| Compound | Space group | Case | Theory | Remark | Result | lab value |
|---|---|---|---|---|---|---|
| Ga2B2N2SbAs | Cm | - | r2SCAN | - | unit-cell edge length a 12.73 Å; cell length b 3.356 Å; c 5.846 Å; density ρ 5.767 g/cm³; mean NN distance 1.830 Å; β angle of the conventional unit cell 117.2 ° | - |
| Mg₂Ti₃ | R-3m | -0.8% equibiaxial strain in (0001) | r2SCAN | - | unit-cell edge length a 4.705 Å; c 14.62 Å; density ρ 3.416 g/cm³; mean NN distance 2.874 Å; min. Ti–1NN distance 2.865 Å; maximum first-shell Ti–neighbour separation r_max 2.982 Å | - |
| CoLa₃Sn | Pm-3m | +0.8% equibiaxial strain in (111) | r2SCAN | - | unit-cell edge length a 5.304 Å; density ρ 6.616 g/cm³; mean NN distance 2.868 Å; min. La–1NN distance 2.652 Å; maximum first-shell La–neighbour separation r_max 2.652 Å; strain along the (111) plane normal -0.475 % | - |
| cesium tetrafluoroarsenate(III) | C2 | - | PBEsol | doubtful | unit-cell edge length a 8.311 Å | - |
| ScMo5 | C2/m | +1.5% biaxial strain in the (001) plane | r2SCAN | - | unit-cell edge length a 10.31 Å; cell length b 3.226 Å; c 6.325 Å; density ρ 8.776 g/cm³; mean NN distance 2.717 Å; min. Mo–1NN distance 2.623 Å | - |
| NiSbTe | Pmn21 | - | r2SCAN | - | unit-cell edge length a 3.939 Å; cell length b 5.306 Å; c 6.323 Å; density ρ 7.741 g/cm³; mean NN distance 2.580 Å | - |
| BiSbSTe2 | Cm | - | r²SCAN+D3(BJ) | - | unit-cell edge length a 20.28 Å; cell length b 4.201 Å; c 7.300 Å; density ρ 6.651 g/cm³; mean NN distance 2.892 Å; β angle of the conventional unit cell 97.03 ° | - |
| Sc2TiAlN | P4/mmm | - | r2SCAN | - | unit-cell edge length a 4.386 Å; c 4.144 Å; density ρ 3.724 g/cm³; mean NN distance 2.309 Å | - |
| InGa3AsBi3 | Amm2 | +0.5% biaxial strain in the (001) plane | r2SCAN | - | unit-cell edge length a 4.473 Å; cell length b 8.929 Å; c 12.51 Å; density ρ 6.819 g/cm³; mean NN distance 2.634 Å; min. Ga–1NN distance 2.512 Å | - |
| Hf3ZrO8 | C2/m | - | HSE06 | - | unit-cell edge length a 9.690 Å; cell length b 6.459 Å; c 4.840 Å; density ρ 8.272 g/cm³; mean NN distance 2.090 Å; β angle of the conventional unit cell 90.06 ° | - |
| ordered Zn₀.₅Cd₀.₅O | P4/mmm | +1.2% [001] uniaxial strain | r2SCAN | - | unit-cell edge length a 3.188 Å; c 4.569 Å; density ρ 7.501 g/cm³; mean NN distance 2.254 Å; min. Zn–1NN distance 2.254 Å; maximum first-shell Zn–neighbour separation r_max 2.285 Å | - |
| wurtzite InAs | P63mc | - | r2SCAN | - | unit-cell edge length a 4.310 Å; c 7.083 Å; density ρ 5.529 g/cm³; mean NN distance 2.643 Å; min. As–1NN distance 2.643 Å; maximum first-shell As–neighbour separation r_max 2.652 Å | a = 4.274 Å (wurtzite); InAs (F-43m): density 5.672 g/cm³ (single crystal, 293 K) |